Calculated properties

rutile germania, Ga–F defect pair (Ga_{Ge}–F_{O}), charge 0 | r2SCAN (remark: such values missed their lab check) | O 1s binding-energy shift from the defect-free crystal in the initial-state approximation (average of 2 atoms 2.9 Å from the defect center, 2nd highest shift of 3 distinct groups at that distance): 0.09 eV | initial-state O 1s core-level binding energy shift relative to pristine bulk, averaged over 2 atoms at 2.9 Å from the defect center (highest value among 3 inequivalent site types at that distance): 0.16 eV | average change in oxygen 1s binding energy from its perfect-crystal value for 2 atoms 3.5 Å from the defect center (initial-state approximation): 0.17 eV | initial-state chemical shift of the oxygen 1s binding energy for one atom 3.6 Å from the centre of the defect, referenced to the perfect lattice: 0.11 eV | initial-state chemical shift of the germanium 2p binding energy for one atom 3.6 Å from the centre of the defect, referenced to the perfect lattice: -0.22 eV | initial-state chemical shift of the oxygen 1s binding energy for one atom 4.6 Å from the centre of the defect, referenced to the perfect lattice: 0.33 eV
HZO (No. 7), Ta–F defect pair (Ta_{Hf}–F_{O}), polar orthorhombic phase, Hf and Zr in alternate (001) planes, charge -2, on the O site with 2 Hf at 2.13 to 2.25 Å and 2 Zr at 2.13 to 2.26 Å | r2SCAN (remark: such values missed their lab check) | initial-state ΔE_B(O 1s), defective minus perfect crystal, for a single atom 5.7 Å from the defect centre (lower signed value of 2 site types there): -0.59 eV | initial-state O 1s core-level binding energy shift relative to the pristine crystal for an atom 5.7 Å from the defect center (higher value of 2 inequivalent site types at that distance): -0.39 eV | initial-state chemical shift of the oxygen 1s binding energy for one atom 5.9 Å from the centre of the defect, referenced to the perfect lattice: -0.45 eV
tetragonal hafnium silicate (No. 141), Si–B defect pair (Si_{Hf}–B_{Si}), charge -1 | r2SCAN (remark: such values missed their lab check) | initial-state ΔE_B(O 1s), defective minus perfect crystal, for a single atom 1.1 Å from the defect centre (lower signed value of 2 site types there): -0.31 eV | initial-state O 1s core-level binding energy shift relative to the pristine crystal for an atom 1.1 Å from the defect center (higher value of 2 inequivalent site types at that distance): -0.09 eV | average change in oxygen 1s binding energy from its perfect-crystal value for 2 atoms 2.3 Å from the defect center (initial-state approximation): 0.24 eV | average change in oxygen 1s binding energy from its perfect-crystal value for 2 atoms 2.4 Å from the defect center (initial-state approximation): -0.66 eV | initial-state chemical shift of the oxygen 1s binding energy for one atom 2.8 Å from the centre of the defect, referenced to the perfect lattice: 0.27 eV | initial-state chemical shift of the oxygen 1s binding energy for one atom 3.1 Å from the centre of the defect, referenced to the perfect lattice: -0.94 eV
tetragonal zirconium silicate (No. 141), vacancy–vacancy defect pair (V_{Zr}–V_{O}), charge 0 | r2SCAN (remark: such values missed their lab check) | initial-state chemical shift of the oxygen 1s binding energy for one atom 2.3 Å from the centre of the defect, referenced to the perfect lattice: -0.57 eV | initial-state chemical shift of the oxygen 1s binding energy for one atom 2.4 Å from the centre of the defect, referenced to the perfect lattice: 2.01 eV | O 1s E_B(defective) − E_B(pristine), initial state only, single atom, 3rd highest value of 3 kinds of site at 2.5 Å from the defect centre: -1.42 eV | O 1s BE(defective) − BE(pristine), initial state only, single atom, 2nd highest value of 3 kinds of site at 2.5 Å from the defect centre: -1.23 eV | oxygen 1s initial-state core-level shift (CLS) in binding energy with respect to the pristine crystal, for the one atom with the highest value among 3 inequivalent types 2.5 Å from the center of the defect: -0.79 eV | initial-state chemical shift of the silicon 2p binding energy for one atom 2.9 Å from the centre of the defect, referenced to the perfect lattice: -0.52 eV
magnesium oxide, vacancy–Al defect pair (V_{O}–Al_{Mg}), charge +1 | r2SCAN (remark: such values missed their lab check) | average change in oxygen 1s binding energy from its perfect-crystal value for 4 atoms 2.2 Å from the defect center (initial-state approximation): 0.82 eV | initial-state chemical shift of the oxygen 1s binding energy for one atom 3.0 Å from the centre of the defect, referenced to the perfect lattice: 0.83 eV | average change in oxygen 1s binding energy from its perfect-crystal value for 3 atoms 3.1 Å from the defect center (initial-state approximation): 0.36 eV | initial-state chemical shift of the oxygen 1s binding energy for one atom 3.2 Å from the centre of the defect, referenced to the perfect lattice: 0.36 eV | initial-state chemical shift of the oxygen 1s binding energy for one atom 3.8 Å from the centre of the defect, referenced to the perfect lattice: 0.36 eV
monoclinic gallium(III) oxide, substitutional Te impurity at the O site, charge +2, on the O site with 3 Ga at 1.84 to 1.94 Å | r2SCAN (remark: such values missed their lab check) | oxygen 1s initial-state core-level shift (CLS) in binding energy with respect to the pristine crystal, for the one atom with the highest value among 3 inequivalent types 3.1 Å from the center of the defect: 0.71 eV | initial-state ΔE_B(O 1s), defective minus perfect crystal, for a single atom 3.2 Å from the defect centre (lower signed value of 2 site types there): 0.63 eV | initial-state O 1s core-level binding energy shift relative to the pristine crystal for an atom 3.2 Å from the defect center (higher value of 2 inequivalent site types at that distance): 0.81 eV | initial-state chemical shift of the oxygen 1s binding energy for one atom 4.3 Å from the centre of the defect, referenced to the perfect lattice: 0.98 eV | initial-state chemical shift of the oxygen 1s binding energy for one atom 4.7 Å from the centre of the defect, referenced to the perfect lattice: 0.89 eV
baddeleyite-type hafnia, S–Al defect pair (S_{O}–Al_{Hf}), charge -1, on the O site with 4 Hf at 2.14 to 2.25 Å | r2SCAN (remark: such values missed their lab check) | initial-state chemical shift of the oxygen 1s binding energy for one atom 3.3 Å from the centre of the defect, referenced to the perfect lattice: -0.16 eV | initial-state chemical shift of the oxygen 1s binding energy for one atom 3.7 Å from the centre of the defect, referenced to the perfect lattice: -0.27 eV | initial-state chemical shift of the oxygen 1s binding energy for one atom 3.8 Å from the centre of the defect, referenced to the perfect lattice: -0.27 eV | initial-state chemical shift of the oxygen 1s binding energy for one atom 4.0 Å from the centre of the defect, referenced to the perfect lattice: -0.15 eV | initial-state chemical shift of the oxygen 1s binding energy for one atom 5.2 Å from the centre of the defect, referenced to the perfect lattice: -0.33 eV
A-lanthana, H–H defect pair (H_{i}–H_{i}), charge 0 | r2SCAN (remark: such values missed their lab check) | initial-state ΔE_B(O 1s) w.r.t. perfect crystal (avg. of 4 atoms at r = 2.5 Å from defect center, lower-valued of 2 site types at this r): -0.06 eV | oxygen 1s initial-state chemical shift in binding energy, referenced to the perfect lattice and averaged over the 2 atoms in the higher-valued of 2 distinct sets lying 2.5 Å from the centre of the defect: 0.01 eV | average change in oxygen 1s binding energy from its perfect-crystal value for 2 atoms 3.1 Å from the defect center (initial-state approximation): 0.01 eV